According to HSE06 on r²SCAN geometries, an O atom (bonded to 3 In and 1 Ga; to 2 In and 1 Ga without the defect; 2.66 Å from the defect) at an O vacancy holding two H (charge +2; as one H on metal and a hydroxyl; the missing O was bonded to 2 In and 1 Ga; nearest metals Ga at 1.8 Å, In at 2.3 Å, In at 2.4 Å, Ga at 3.2 Å and In at 3.4 Å) in low-density amorphous structure of InGaZnO4 at 5.24 grams per cubic centimetre (remark: such values missed their lab check; a learned potential made the glass; the sign means little, as η is near 1) has a ¹⁷O quadrupole coupling C_Q (eQV_zz/h) of 2.90 MHz.